Computed values

| formula | system | method | remark | result |
|---|---|---|---|---|
| OH-terminated a-WO3 (4.1 OH/nm²) as a model for tungsten native oxide | H2 adsorbed on a full inhibitor layer of butylphosphonic acid (bound by BuPO3H2 + OH* → PC4H10O3* + H2O; 1.4 per nm²), surface cell area 1.46 nm² | HSE06-D3(BJ)//r2SCAN+rVV10 | r2SCAN+rVV10 missed its lab check on layers' densities and losses; one patch of a glass that a learned potential made | energy of molecular adsorption, with negative values meaning bound -0.09 eV |
| model native oxide of Mo: a-MoO3, 4.1 OH nm⁻² | reaction O-H* + Ru(PhEt)(Et-chd) → O-Ru(Et-chd)(PhEt·H)* (Ru(PhEt)(Et-chd) = (1-ethyl-1,4-cyclohexadiene)(ethylbenzene)ruthenium), surface cell area 1.46 nm² | r2SCAN+rVV10 | this method missed its lab check on barriers; a higher saddle may lie on the way; a lower path may exist; one patch of a glass that a learned potential made | energy barrier with respect to the adsorbed state 1.58 eV; TS energy relative to separated reactants -0.76 eV |
| clean distorted cubic-phase TaN(100) | HfCl4 adsorbed on a full inhibitor layer of ethanol (bound by EtOH → C2H5O* + ½ H2; 7.8 per nm²), surface cell area 1.54 nm², p = 10 Pa | transition-state theory on r2SCAN+rVV10 | not checked against measurements; its electronic state is in doubt; the ideal slab's distortion is peculiar to this cell; with estimated vibrations | log10 θ_eq of the intact molecule at 250 °C, neglecting reactions -9.9 |
| a-HfO2 with 6.7 F/nm² | Mo(CO)6 adsorbed, surface cell area 1.19 nm² | ωB97M-V//r2SCAN+rVV10 | not checked against measurements; includes a rearrangement of the surface; one patch of a glass that a learned potential made; the slab has a lower form | energy of molecular adsorption, with negative values meaning bound -0.95 eV |
| Co(0001) slab carrying a complete H adlayer in the fcc hollows | reaction Ru(EtCp)2 → C14H17Ru* + H* (by C-H scission; Ru(EtCp)2 = bis(ethylcyclopentadienyl)ruthenium), surface cell area 0.84 nm² | r2SCAN+rVV10 | crowded by its periodic images | Bader charge of the reacting Co atom at the transition state 0.36 e; Bader charge of the reacting C atom at the transition state -0.24 e; Bader charge of the reacting H atom at the transition state -0.02 e |
| clean W(110) surface | AlCl3 adsorbed on a full inhibitor layer of aniline (bound by aniline → C6H6N* + ½ H2; 2.7 per nm²), surface cell area 1.48 nm² | rev-vdW-DF2//r2SCAN+rVV10 | not checked against measurements | energy of molecular adsorption, with negative values meaning bound -1.59 eV |
| bare Mo(110) | reaction MoF6 → MoF5* + F* at a full inhibitor layer of butanal (bound by butanal → C4H7O* + ½ H2; 5.9 per nm²), 1.54 nm² cell | optB88-vdW//r2SCAN+rVV10 | not checked against measurements; from a constrained structure, not a true saddle; the inhibitors move aside, over an unknown barrier; the top may be a constrained point on the way into the layer | TS energy relative to separated reactants -0.24 eV; transition-state destabilization by the inhibitor (positive if raised), inhibited minus uninhibited surface at their respective best sites 2.50 eV |
| wurtzite CoO(0001) with 5.7 bridging OH per nm² (a model of native cobalt oxide) | reaction O-H* + Hf(NMe2)4 → O-Hf(NMe2)3* + HNMe2 (Hf(NMe2)4 = tetrakis(dimethylamido)hafnium) at a full inhibitor layer of 3-hexyne (bound by hexyne + H* → C6H11*; 2.8 per nm²), less one molecule per cell,, surface cell area 1.40 nm² | HSE06-D3(BJ)//r2SCAN+rVV10 | not checked against measurements; the top may be a constrained point on the way into the layer | TS energy relative to separated reactants -0.25 eV |
| bare TiN(100) | reaction RuO4 → RuO3* + O* at a full inhibitor layer of benzaldehyde (bound by benzaldehyde → benzaldehyde*; 2.2 per nm²), less one molecule per cell,, 1.78 nm² cell, gas at 10 Pa | transition-state theory on r2SCAN+rVV10 | not checked against measurements; from a constrained structure, not a true saddle; its electronic state is in doubt; other bonds change too; with estimated vibrations | lg(k_rev/s⁻¹), T = 250 °C -2.7 |
| hydroxylated rutile-type SnO2(110) with 4.7 μ1-OH and 4.7 μ2-OH per nm² | reaction O-H* + RuO4 → O-RuO3(OH)*, surface cell area 1.29 nm² | r2SCAN+rVV10 | not checked against measurements; includes a surface proton's move; sensitive to the slab's thickness; the product is barely a minimum | energy of the adsorbed products relative to the separated reactants 0.50 eV |
| a-Al2O3 with 7.2 F/nm² | reaction HfCl4 → HfCl3* + Cl*, surface cell area 1.11 nm², p = 10 Pa | transition-state theory on HSE06-D3(BJ)//r2SCAN+rVV10 | r2SCAN+rVV10 missed its lab check on sticking probabilities; an unconfirmed saddle; includes a rearrangement of the surface; one patch of a glass that a learned potential made; the slab has a lower form; with estimated vibrations | Arrhenius E_a of the reaction from the adsorbed state at 250 °C 0.24 eV; decadic logarithm of the rate coefficient in s⁻¹ for reaction out of the adsorbed state at 250 °C 11.1 |
| bare Ru(0001) | bis(ethylcyclopentadienyl)ruthenium adsorbed on a full inhibitor layer of CF3C2H4SH (bound by CF3C2H4SH → C3H4SF3* + ½ H2; 5.7 per nm²), 1.57 nm² cell | r2SCAN+rVV10 | - | closest H···F contact, H of the molecule to F of an inhibitor 2.51 Å; Ru height of the precursor above the pristine layer's top heavy atom 3.2 Å; net Bader charge of the adsorbed molecule 0.17 e |